{"formula": "hydroxylated (101) surface of α-cristobalite SiO2, 4.9 OH nm⁻², all single silanols", "case": "reaction Hf-O-H* + Ti(OMe)4 → Hf-O-Ti(OMe)3* + MeOH (next cycle's ligand exchange; following O-H* + HfCl4 → O-HfCl3* + HCl and then O-HfCl3* + H2O → O-HfCl2(OH)* + HCl and then O-HfCl2(OH)* + H2O → O-HfCl(OH)2* + HCl and then O-HfCl(OH)2* + H2O → O-Hf(OH)3* + HCl; the grafted Hf is bonded to one O and one OH of the surface), 1.63 nm² cell", "xc": "ωB97M-V//r2SCAN+rVV10", "remark": "r2SCAN+rVV10 missed its lab check on barriers", "activation energy from the adsorbed state [eV]": 0.94, "relative energy of the transition state (zero = separated reactants) [eV]": -1.21, "reverse activation barrier measured from the adsorbed final state [eV]": 0.81, "overall energy barrier including desorption (largest rise from any state to a later one) [eV]": 1.22}
{"formula": "hydrogen-terminated silicon (111) with one Si-H bond per top-layer atom", "case": "etch step (*Si)SiBr3 + H2O(g) → *SiH + SiBr3(OH)(g) (H2O breaking the last Si-Si back bond), 1.15 nm² cell", "xc": "HSE06-D3(BJ)//r2SCAN+rVV10 with a ωB97M-V cluster correction", "remark": "r2SCAN+rVV10 missed its lab check on barriers", "activation energy from the adsorbed state [eV]": 1.98, "transition state energy ETS referenced to the free reactants [eV]": 1.80, "E(TS) − E(adsorbed products) [eV]": 2.65, "overall energy barrier (largest increase from any state to a subsequent one, including desorption) [eV]": 1.98}